DFT results

1. pristine am-InGaZnO4 surface, surface Zn atom (bonded to 3 O, and to C of the adsorbate; 1.5 Å below the adsorbate-free surface's top heavy atom) beside intact adsorbed MgCp2, coverage 0.86 per nm²: r2SCAN ΔSCF on r2SCAN+rVV10 geometries (remark: its lab check passed, but had no case like this; one small patch, and a learned potential made the glass; partly dissociated, with a bond stretched by over 18%; its calibration, in a metal, may not carry over; at best metastable, as a reacted form is lower) BE(Zn 2p3/2) relative to E_vac of the surface prior to adsorption (single-line experimental calibration) 1027.38 eV
2. bare wurtzite ZnO(10-10), surface Zn atom (bonded to 3 O, and to Cl of the adsorbate; 0.1 Å below the adsorbate-free surface's top heavy atom) beside the adsorbed product of the step MoO2Cl2 → MoO2Cl* + Cl*, coverage 0.75 per nm²: PBEsol ΔSCF on r2SCAN+rVV10 geometries (remark: its lab check passed, but had no case like this; its calibration, in a metal, may not carry over; the product may have lower forms) BE(Zn 2p3/2) relative to E_vac of the surface prior to adsorption (single-line experimental calibration) 1026.30 eV